GeTiV [I4/mmm] was studied in r²SCAN, where its mean Bader charge on titanium atoms equals 1.27 e, its mean Bader charge on vanadium atoms equals 0.45 e and its mean Bader charge on germanium atoms equals -1.72 e.
AuMoPd6 [P4/mmm] was studied in r²SCAN, where its second-order elastic constant C11 equals 267 GPa, its second-order elastic constant C12 equals 167 GPa, its second-order elastic constant C13 equals 156 GPa, its second-order elastic constant C33 equals 259 GPa, its second-order elastic constant C44 equals 90.5 GPa and its second-order elastic constant C66 equals 103 GPa.
Within r²SCAN, ZrIr3 [P63/mmc] is found to have an ε_1 at 633 nm of 9.0 and a dielectric loss factor ε″ at 633 nm wavelength of 27.
Within r2SCAN+rVV10 shifted to the HSE06 gap, AlBr4Hg2Tl [P1] is found to have a long-wavelength refractive index of 2.24, an optical dielectric constant of 5.00, a n(589 nm) of 2.43, a long-wavelength refractive-index anisotropy of 0.179, a Δn at 589 nm of 0.314 and an absorption threshold for vertical transitions at α = 1 μm⁻¹ of 2.73 eV.